According to GW (G₀W₀@r²SCAN), Rb2LiScCl6 (space group Fm-3m) has a calculated direct band gap of 7.235 eV. According to DFT (r2SCAN), CMo2 (space group P-3m1) (+0.75% biaxial strain in the (10-10) plane) has a frequency of the lowest Γ-point optical mode (negative values denote imaginary frequencies) of 185.5 cm-1. According to DFT (PBEsol), Cu6Al2B (space group No. 225) has a DOS within ~0.2 eV of E_F of 0.312 states/eV per atom. At the HISS level, ordered K0.5Na0.25Li0.25CuSe (space group No. 12) shows an electron effective mass m* of 0.19 m₀. At the DFT (r2SCAN) level, Ti2Fe (space group No. 63) (remark: without LO-TO splitting) shows a highest Γ-point phonon frequency of 311 cm-1. According to r²SCAN+rVV10, MoV2S6 (space group No. 148) has a mean atomic volume of 17.4 Å³ per atom. According to optB86b-vdW, WAs2 (space group No. 12) (biaxially strained by -0.5% in the (001) plane) has a DOS within ~0.2 eV of E_F of 0.372 states/eV per atom. At the DFT (r2SCAN) level, Ba6ZrSe8 (space group No. 225) shows a crystal density of 4.631 g/cm3, an average nearest-neighbor distance of 3.030 Å, a lattice constant a of 13.04 Å and a nearest-neighbor distance averaged over Se atoms of 2.890 Å.